Computed values

Ca5TaSb3O15 (space group P3m1) by MACE-MPA-0 (machine-learned potential) -> formation enthalpy -2.4 eV per atom
AuFeClBr$_{3}$ (space group P1, No. 1) by BLYP (remark: doubtful: it includes the strain energy of another functional's geometry) -> formation enthalpy -0.6 eV per atom
TaSi$_{5}$CGe$_{5}$ (space group P3m1, No. 156) by DFT (PBEsol) -> formation enthalpy 0.4 eV per atom
Hf2Ti3N5 (space group I4/mmm) by SCAN (remark: doubtful: it includes the strain energy of another functional's geometry) -> formation enthalpy -2.0 eV per atom
YFeIn$_{5}$ (space group P4/mmm, No. 123) by HSE06 hybrid DFT -> formation enthalpy -0.2 eV per atom
Au$_{2}$ZnSiS$_{4}$ (space group Pc, No. 7) by DFT (PBEsol) -> formation enthalpy -0.4 eV per atom
ordered HfSnS$_{2.5}$Se$_{1.5}$ (space group P3m1, No. 156) by r²SCAN+D3(BJ) -> formation enthalpy -1.1 eV per atom
La$_{3}$HfN$_{2}$ (space group I4/mmm, No. 139) by mBEEF -> formation enthalpy -1.0 eV per atom
Ag$_{2}$CuAu$_{3}$ (space group P3m1, No. 156) by r2SCAN meta-GGA -> formation enthalpy 0.0 eV per atom
Ag$_{2}$MnSeO$_{6}$ (space group R3, No. 146) by DFT (PBEsol) -> formation enthalpy -0.8 eV per atom
C$_{6}$H$_{9}$AlF$_{3}$NO (space group P2$_{1}$/c, No. 14) by SevenNet-l3i5+D3(BJ) (machine-learned potential) -> formation enthalpy -0.8 eV per atom
Pd$_{5}$Si$_{2}$ (space group C2/c, No. 15) by optPBE-vdW -> formation enthalpy -0.5 eV per atom